Calculated properties

## amorphous HfO<sub>2</sub> surface bearing 6.7 OH per square nanometre, etch step *Hf + *OH + HF(g) + HF(g) → *Hf-F + HF(g) + H2O(g) (HF turning OH into H2O, with a second HF as the proton's relay), in-plane supercell area: 1.19 nm2
rev-vdW-DF2//r2SCAN+rVV10 results
remark: not checked against measurements; a better way to the gas may need less; one patch of a glass that a learned potential made
energy required to desorb both product molecules into the gas phase: 1.80 eV

## amorphous SiO<sub>2</sub> slab terminated with OH at an areal density of 4.1 nm⁻², etch step (*O)SiF3 + HF(g) + MeOH(g) → *OH + CH3OH(g) + SiF4(g) (HF breaking the last Si-O back bond, with MeOH as the proton's relay; once the site has reacted with 2 HF), initial d(Si-F) = 1.56, 1.57, 1.57 Å and d(Si-O) = 1.60 Å at the reacting Si, 1.60 Å bond broken, cell area 1.45 nm²
HSE06-D3(BJ)//r2SCAN+rVV10 with a CCSD(T) cluster correction results
remark: not checked against measurements; a better way to the gas may need less; one patch of a glass that a learned potential made; one site of one small amorphous model; the surface is metastable, as it has a lower form
energy change on desorption of both gaseous product molecules: 0.99 eV

## GaN(0001) with three NH<sub>2</sub> and one NH<sub>3</sub> per four top-layer Ga atoms, one on each, etch step *Ga + *NH2 + HF(g) + NH3(g) → *Ga-F + NH3(g) + NH3(g) (HF turning NH2 into NH3, with NH3 as the proton's relay), in-plane supercell area: 1.05 nm2
rev-vdW-DF2//r2SCAN+rVV10 results
remark: not checked against measurements; includes a rearrangement after desorption; the polar slab has an unscreened field
energy required to desorb both product molecules into the gas phase: -0.97 eV